Calculated properties

compound & space group & method & remark & enthalpy of formation [eV/atom] \\
\hline
Mn2CoPtNi2 & P4mm & r²SCAN & doubtful & -0.21 \\
Nb3CrAl2Ge2 & P3m1 & r²SCAN & not the ground state; doubtful & -0.08 \\
CsBe4As3 & P4/mmm & BEEF-vdW & - & -0.21 \\
InSnSb & P63mc & TM & - & -0.02 \\
Fe3AlB4 & Pmmm & GGA-PBEsol & - & -0.34 \\
Zn2CdSe3 & Cmc21 & MACE-MPA-0+D3(BJ) (machine-learned potential) & - & -0.65 \\
Ta5WCo4 & P4/mmm & AM05 & doubtful: it includes the strain energy of another functional's geometry & -0.09 \\
BaHSI & P63mc & MS-B86bl & - & -1.35 \\
Ag7In & Pmmm & r²SCAN & - & -0.01 \\
NaBa2O6I & Fm-3m & WC & doubtful: it includes the strain energy of another functional's geometry & -1.82 \\
GdGa2Sb & P4/mmm & SevenNet-l3i5 (machine-learned potential) & - & -0.52 \\
PbNi2F6 & P-31m & GGA-PBEsol & - & -1.89 \\
Ta3WTi2C6 & P-3m1 & GGA-PBEsol & - & -0.66 \\
Ba3SrZn2O6 & C2 & GGA-PBEsol & - & -2.23 \\
CsGeSbI6 & P-31c & HSE & - & -0.73 \\
Cu2CdZrTe4 & Aem2 & LDA & doubtful: it includes the strain energy of another functional's geometry & -0.19 \\